Computed values

| crystal | case | functional | remark | ¹⁷O quadrupole coupling constant (C_Q) [MHz] | quadrupolar asymmetry parameter ηQ |
|---|---|---|---|---|---|
| underdense amorphous InGaZnO4 of density 5.24 g/cm³ | O atom (bonded to 2 In and 2 Ga; to 1 In and 2 Ga without the defect; 2.61 Å from the defect) at interstitial H (charge -1; as H on metal; nearest metals Ga at 1.5 Å, Zn at 2.7 Å, Ga at 2.8 Å, Ga at 3.0 Å and In at 3.0 Å) | r2SCAN meta-GGA | such values missed their lab check; a learned potential made the glass; usually not the lowest form at this charge | -2.53 | 0.17 |